First-principles data

[DFT (r2SCAN)] BaAl2 (space group Fd-3m): formation energy = -0.24 eV per atom
[DFT (r2SCAN)] Mn₅O₆ (space group No. 12): volume = 10.8 Å³ per atom
[r2SCAN+U] calcite-type iron borate: largest atomic moment = 4.05 μB, magnetisation = 0.00 T, lead of parallel spins over the best other order = -111 meV per magnetic atom [expt.: ordered moment = 4.7 μB (for Fe, 77 K), saturation magnetisation = 0.0115 T (300 K)]
[r2SCAN+D4] (C₄H₆O₄)(Br₂) (space group No. 2): volume = 13.0 Å³ per atom
[r2SCAN+rVV10] BiSrBaS₄ (space group No. 4): volume = 27.8 Å³ per atom
[DFT (r2SCAN)] KRuF4 (space group P21/c) (remark: the magnetic order is undecided): net magnetic moment = 0.17 μB per atom
[DFT (r2SCAN)] Ca3Ni9Zn4Al2 (space group Cmmm): formation energy = -0.33 eV per atom
[hybrid DFT (HSE06)] VLiO₂ (space group No. 12): calculated band gap = 2.36 eV
[DFT (r2SCAN)] CoZnSe₂ (space group No. 115): density = 5.34 g/cm³, energy above competing phases = 4 meV/atom, cohesive energy = 3.39 eV/atom
[hybrid DFT (HSE06)] PtBaNaH₅ (space group No. 47): volume = 14.7 Å³ per atom
[DFT (PBE)] Cr₂Tl₃K₃Se₆ (space group No. 189): largest atomic moment = 2.72 μB, magnetisation = 0.00 T, lead of parallel spins over the best other order = -70 meV per magnetic atom
[hybrid DFT (HSE06)] cubic perovskite PdRbF₃: calculated band gap = 3.62 eV